Si₂GeO₆ (C222), biaxially strained by +1% in the (010) plane by PBE+D3(BJ) (remark: doubtful) => harmonic mean of the directional hole effective masses 2.736 m0
NiPd₂RuGe₂ (P4̄m2), biaxially strained by +0.5% in the (001) plane by PBEsol => strain along the (001) plane normal -0.537 %
ordered Mg₀.₅Zn₀.₅O (I4̄2d), biaxially strained by -1% in the (100) plane by MACE-MPA-0 (machine-learned potential) => average volume per atom 12.2 Å3/atom
ottemannite Sn₂S₃, biaxially strained by +3% in the (010) plane by LDA => electron band mass 0.83 m0
InBNAs (R3m) by PBEsol => single-crystal elastic constant C33 294.1 GPa, single-crystal elastic constant C44 44.36 GPa
Ga₂AlLaO₆ (R3) by LDA (VWN) => electron band mass 0.33 m0
CdSn4SeTe4 (I4mm) by PET-MAD-S 1.6 (machine-learned potential) => frequency of the lowest Γ-point optical mode (negative values denote imaginary frequencies) -70.18 cm⁻¹
wurtzite MgTe (P63mc), -3% biaxial strain in the (10-10) plane by PBEsol => electron band mass 0.17 m0
HfTi3Se8 (Cm) by r2SCAN+D3(BJ) (remark: doubtful: it includes the strain energy of another functional's geometry) => ΔEf -1.16 eV/atom
WSe2, sheet by r2SCAN (remark: without LO-TO splitting) => highest optical phonon frequency at Γ 307 cm⁻¹
NaPF₆ (Fm3̄m) by PBEsol => VRH shear modulus G 9.25 GPa, isotropic Young's modulus in the Voigt–Reuss–Hill (VRH) scheme 24.38 GPa, single-crystal elastic constant C11 54.16 GPa, single-crystal elastic constant C12 6.25 GPa, single-crystal elastic constant C44 4.27 GPa
Zn₂ScTe₃F (P6̄m2) by PET-MAD-S 1.6 (machine-learned potential) => VRH shear modulus G 16.02 GPa, isotropic Young's modulus in the Voigt–Reuss–Hill (VRH) scheme 44.60 GPa, single-crystal elastic constant C11 100.0 GPa, single-crystal elastic constant C12 65.44 GPa, single-crystal elastic constant C13 42.25 GPa, single-crystal elastic constant C33 116.7 GPa